compound & space group & method & result \\
\hline
AuCo8 & I4/mmm, No. 139 & EAM (force field) & shear modulus (Hill average) 54.39 GPa; Young's modulus (Hill average) 147.8 GPa; elastic constant C11 271.4 GPa; elastic constant C12 95.86 GPa; elastic constant C13 154.7 GPa; elastic constant C33 209.3 GPa \\
Sn4Cu4PdNi7 & Pmmm, No. 47 & MACE-MPA-0 (machine-learned potential) & shear modulus (Hill average) 58.51 GPa; Young's modulus (Hill average) 154.4 GPa; highest zone-centre vibration of the computed cell 214.3 cm⁻¹; energy of mixing from Pd2CuSn and Ni2CuSn in the Pmmm structure 11.08 meV/atom; Poisson's ratio (Hill average) 0.319; longitudinal speed of sound in a polycrystal 4.822 km/s \\
AuTa6Sb & P-4m2, No. 115 & SevenNet-l3i5 (machine-learned potential) & shear modulus (Hill average) 52.20 GPa; Young's modulus (Hill average) 143.4 GPa; elastic constant C11 305.9 GPa; elastic constant C12 131.3 GPa; elastic constant C13 130.4 GPa; elastic constant C33 310.4 GPa \\
Nb2PtAl3 & P63/mmc & MACE-MPA-0 (machine-learned potential) & shear modulus (Hill average) 83.44 GPa; Young's modulus (Hill average) 215.3 GPa; elastic constant C11 286.5 GPa; elastic constant C12 102.5 GPa; elastic constant C13 117.2 GPa; elastic constant C33 293.6 GPa \\